| compound | symmetry | method | result |
|---|---|---|---|
| Cs2ZnSiS4 | Fddd | r2SCAN+rVV10 | formation energy from the elements -1.25 eV per atom |
| Y6BiSb3Se2 | C2/m | r2SCAN+rVV10 | B0 69 GPa |
| chromium sulfide (Cr5S8) | C2/m | r²SCAN | net magnetization 0.62 μ_B/atom |
| intermetallic Sc2MgGa9 | P4/mmm | r²SCAN | ρ × λ (worst axis) 10.6 ×10⁻¹⁶ Ω m² |
| intermetallic YRu2Ga2 | I4/mmm | r²SCAN | small-sphere absorption in water over the 400–700 nm range 17 μm²/μm³; small-sphere absorption in water over the 700–1350 nm range 4.8 μm²/μm³ |
| thorium iridium silicide (ThIr2Si2) | P4/nmm | r²SCAN | occupation n_6d per Th atom 2.8; occupied Th 6d band center relative to the Fermi level -3.18 eV; occupation n_5f per Th atom 0.6; occupied Th 5f band center relative to the Fermi level -2.25 eV; occupation n_5d per Ir atom 8.0; occupied Ir 5d band center relative to the Fermi level -3.54 eV |
| intermetallic Sc2HfPt9 | P4/mmm | r²SCAN | reflectance at 450 nm 60 %; reflectance at 550 nm 59 %; reflectance at 633 nm 57 %; reflectance at 650 nm 55 % |
| NbNiRuPt | Pmmm | r²SCAN | partial DOS of Nb 4d states at EF per eV and Nb atom 0.18; partial DOS of Ni 3d states at EF per eV and Ni atom 0.48; partial DOS of Ru 4d states at EF per eV and Ru atom 0.49; partial DOS of Pt 5d states at EF per eV and Pt atom 0.23 |
| calcium mercury chloride (Ca4HgCl8) | C2/m | r2SCAN+rVV10 shifted to the HSE06 gap | refractive index along the a axis at 589 nm 1.75; refractive index along c* at a wavelength of 589 nm 1.75; b-axis refractive index at 589 nm 1.79 |
| intermetallic Hf3RhCu2Al3 | P-62m | r²SCAN | reflectance at 450 nm 46 %; reflectance at 550 nm 48 %; reflectance at 633 nm 51 %; reflectance at 650 nm 51 % |
| barium manganese fluoride (BaMnF5) | C2/c | HSE | magnitude of the largest Mn magnetic moment within atomic spheres 3.24 Bohr magnetons |
| NaAgGeF6 | P-31c | r²SCAN | occupation n_4d per Ag atom 10; centre of gravity of the occupied Ag 4d states with respect to the top of the valence band -0.53 eV; occupation n_4s per Ge atom 0.5; centre of gravity of the occupied Ge 4s states with respect to the top of the valence band -8.86 eV; occupation n_4p per Ge atom 0.7; centre of gravity of the occupied Ge 4p states with respect to the top of the valence band -6.16 eV |
| magnesium molybdenum oxide (Mg2MoO4) | P4122 | r2SCAN+U | elastic modulus c11 278 GPa; elastic modulus c12 69.2 GPa; elastic modulus c13 113 GPa; elastic modulus c33 214 GPa; elastic modulus c44 69.0 GPa; elastic modulus c66 44.9 GPa |
| Sr6YAl(BO3)6 | R-3 | r2SCAN shifted to the HSE06 gap | E_onset (direct absorption, α = 1/μm) 7.39 eV; calculated blueshift of the absorption onset from the bandgap 0.57 eV; E_onset (direct absorption, α = 10/μm) 7.57 eV; direct optical absorption coefficient α at λ = 589 nm 0.00 per μm; ideal solar conversion efficiency of a 0.5 micron thick PV cell without phonon-assisted absorption 0.0 % |
| potassium calcium tin sulfide (K2CaSn2S4) | C2/m | r2SCAN+rVV10 | atomic volume 29.7 Å³ per atom |
| intermetallic Cs3Na3Bi2 | P3m1 | r2SCAN+rVV10 shifted to the HSE06 gap | calculated blueshift of the absorption onset from the bandgap 0.39 eV; E_onset (direct absorption, α = 10/μm) 1.51 eV; direct optical absorption coefficient α at λ = 589 nm 44 per μm; ideal solar conversion efficiency of a 0.5 micron thick PV cell without phonon-assisted absorption 4.8 % |
| intermetallic La3Al | Pmmn | r²SCAN | Al-site Vzz 0.89 ×10²¹ V/m²; EFG asymmetry parameter η at the Al site 0.90; absolute value of eQV_zz/h at the aluminum nucleus 3.14 MHz; highest Al NQR frequency 0.844 MHz |
| potassium silver vanadium chloride (KAg2VCl6) | R3 | HSE | calculated bandgap energy 2.35 eV |
| titanium gallium arsenide (Ti6GaAs2) | P-62m | r²SCAN | atomic volume 16.1 Å³ per atom |
| intermetallic PtZn5 | Cmmm | r²SCAN | small-sphere absorption in water over the 400–700 nm range 15 μm²/μm³; small-sphere absorption in water over the 700–1350 nm range 3.1 μm²/μm³ |
| titanium chromium carbide (TiCrC) | P-62m | r²SCAN | B0 254 GPa |
| intermetallic PrCdTl | P63/mmc | r²SCAN | partial DOS of Pr 5d states at EF per eV and Pr atom 0.92; partial DOS of Cd 4d states at EF per eV and Cd atom 0.016; partial DOS of Tl 6s states at EF per eV and Tl atom 0.011; partial DOS of Tl 6p states at EF per eV and Tl atom 0.43 |
| rubidium thallium copper fluoride (Rb3TlCu2F9) | P-3m1 | HSE | calculated bandgap energy 0.00 eV |
| Ni6Ge2P | P-62m | r²SCAN | atomic volume 11.5 Å³ per atom |